Task: estimate the r²SCAN result for monoclinic Ba3Ir4Zn2 (C2/m, no. 12).
Answer: elastic constant (C44) 29.0 GPa, elastic constant (C55) 18.7 GPa, elastic constant (C66) 15.6 GPa, elastic constant (C15) -9.3 GPa, elastic constant (C25) 12.3 GPa and elastic constant (C35) 19.8 GPa

Q: What does r²SCAN give for monoclinic SrBiO3 (C2/m, no. 12)?
A: The distance to the next valence band is 1.52 eV.

Task: estimate the r²SCAN result for HfTiFe4 (F-43m).
Answer: plasma frequency 3.99 eV, rms Fermi velocity 3.77 ×10⁵ m/s, resistivity times mean free path 12.4 ×10⁻¹⁶ Ω m² and spin polarisation of current 20 %

Q: What does r²SCAN+rVV10 give for Sr3CeTh2P6 (C2/m)?
A: The electron density of states mass is 13 m_e, the effective density of conduction states at 300 K is 1.2e+21 per cm³, the distance to the next conduction band is 0.00 eV, the hole mass is 0.84 m_e, the hole density of states mass is 1.4 m_e and the effective density of valence states at 300 K is 4.1e+19 per cm³.

Task: estimate the r²SCAN result for CuPtO2 (Pmna).
Answer: bulk over shear modulus 3.75, longitudinal sound speed 4.92 km/s, transverse sound speed 2.18 km/s, mean sound speed 2.46 km/s, Debye temperature 322 K and minimum lattice thermal conductivity 1.0 W/(m K)

Task: estimate the r²SCAN result for rhombohedral V3W3Ge2 (R32, no. 155).
Answer: plasma frequency 3.25 eV, rms Fermi velocity 3.83 ×10⁵ m/s, resistivity times mean free path 18.3 ×10⁻¹⁶ Ω m², lowest plasma frequency 3.23 eV, highest plasma frequency 3.29 eV and resistivity times mean free path along best axis 18.0 ×10⁻¹⁶ Ω m²

Task: estimate the r²SCAN result for tetragonal Sc2MgMnC (P4/mmm, no. 123).
Answer: shear modulus 75.4 GPa, Young's modulus 177 GPa, Poisson ratio 0.17, density 3.54 g/cm³, hydrostatic bulk modulus 90.5 GPa and universal anisotropy index 0.17

Task: estimate the r²SCAN result for rhombohedral Na4Np3ZrS8 (R-3m, no. 166).
Answer: sizes of spin moments (with spin-orbit coupling, Np) 3.48 μB and sizes of spin moments (with spin-orbit coupling, Zr) 0.41 μB

Q: What does r²SCAN give for orthorhombic Ba2MgAl (Imm2, no. 44)?
A: The net magnetic moment is 0.03 μB/atom.

Q: What does r²SCAN+rVV10 give for monoclinic K4OSe (P21/c, no. 14)?
A: The computed band gap is 1.56 eV.

Task: estimate the r²SCAN result for Ag3GeF6 (Pnnm).
Answer: interband ε2 (0.5 eV) 0.07, interband ε2 (0.75 eV) 0.02, interband ε2 (1 eV) 0.01, interband ε2 (1.25 eV) 0.00, interband ε2 (1.5 eV) 0.00 and interband ε2 (2 eV) 0.21

Q: What does HSE06 give for monoclinic CuCd3Cl8 (C2/m, no. 12)?
A: The computed band gap is 2.45 eV.

Task: estimate the r²SCAN result for monoclinic Ni2PdGe2 (Pm, no. 6).
Answer: reflectance (450 nm) 48 %, reflectance (550 nm) 53 %, reflectance (633 nm) 56 % and reflectance (650 nm) 56 %

Q: What does r²SCAN give for V5W2Mo4 (C2/m)?
A: The states at the Fermi level is 0.70 per eV per atom.

Q: What does r²SCAN give for tetragonal Nb2Ru5B2Sb (P4/mbm, no. 127)?
A: The formation energy is -0.46 eV/atom.

Task: estimate the r²SCAN result for rhombohedral ordered Mg2Sn0.5Ge0.5 (R-3m, no. 166).
Answer: mean electron effective mass 0.28 m_e

Task: estimate the r²SCAN result for Sr2Ir4InGe3 (P-4m2).
Answer: interband ε2 (0.5 eV) 60, interband ε2 (0.75 eV) 43, interband ε2 (1 eV) 32, interband ε2 (1.25 eV) 26, interband ε2 (1.5 eV) 25 and interband ε2 (2 eV) 18

Task: estimate the r²SCAN result for orthorhombic Zr2TaZn (Pmmm, no. 47).
Answer: quadrupole coupling size (Ta) 1346 MHz, highest NQR line (Ta) 267 MHz, field gradient Vzz (Zn) 4.24 ×10²¹ V/m², field gradient's asymmetry (Zn) 0.60, quadrupole coupling size (Zn) 12.5 MHz and highest NQR line (Zn) 3.54 MHz

Q: What does r²SCAN+rVV10 give for triclinic C12H24N2O6S2V (P1, no. 1)?
A: The electrons per atom (filled shells, N 2p) is 3.7, the band centre from the valence band top (filled shells, N 2p) is -5.85 eV, the electrons per atom (filled shells, H 1s) is 0.6, the band centre from the valence band top (filled shells, H 1s) is -6.20 eV, the electrons per atom (filled shells, V 3d) is 3.1 and the band centre from the valence band top (filled shells, V 3d) is -2.98 eV.

Q: What does r²SCAN give for Na2SnTeO6 (P-31c)?
A: The field gradient Vzz (Te) is 1.82 ×10²¹ V/m², the field gradient's asymmetry (Te) is 0.00, the field gradient Vzz (O) is 10.8 ×10²¹ V/m², the field gradient's asymmetry (O) is 0.63, the quadrupole coupling size (O) is 6.71 MHz and the highest NQR line (O) is 1.89 MHz.

Q: What does r²SCAN give for tetragonal Zr3Ni (P4/mmm, no. 123)?
A: The unscreened plasma energy of free electrons is 4.06 eV, the least unscreened plasma energy over polarisations is 3.86 eV, the lowest plasmon is 16.79 eV, the plasmonic quality −ε1/ε2 at 633 nm is 0.46, the sunlight absorbed by an opaque piece is 35 % and the daylight through a 10 nm film is 23 %.

Q: What does r²SCAN give for BaAg4Ge2 (Cmmm)?
A: The elastic constant (C11) is 114 GPa, the elastic constant (C12) is 59.4 GPa, the elastic constant (C13) is 27.6 GPa, the elastic constant (C22) is 96.3 GPa, the elastic constant (C23) is 56.7 GPa and the elastic constant (C33) is 113 GPa.

Task: estimate the r²SCAN+rVV10 result for orthorhombic C4H5BrN2S (Pca21, no. 29).
Answer: distance to the next valence band 0.00 eV

Q: What does r²SCAN give for monoclinic Ca3La2Ir3O14 (C2/m, no. 12)?
A: The nearest neighbours (Ir–O) is 1.90 Å, the nearest neighbours (Ca–O) is 2.22 Å and the nearest neighbours (La–O) is 2.31 Å.